Simulation summary

crystal, symmetry, system, method, boron-11 quadrupole coupling constant (QCC) [MHz], asymmetry of the EFG tensor, ∫(ρ↑ − ρ↓) dV over the atom's Voronoi cell [electrons], s-projected spin magnetization within the atom's PAW sphere [electrons], l = 1 component of the spin population in the atom's PAW sphere [electrons]
h-boron nitride, "P63/mmc, hexagonal", "C dopant on a N site adjacent to a C dopant on a N site, at the measured lattice, charge +1, spin 1/2, about C2v symmetry, nucleus: B with 3 N at 1.44 Å, 3.9 Å from the atom with the most spin", HSE06 hybrid DFT, 3.76, 0.07, -0.002, -0.001, -0.003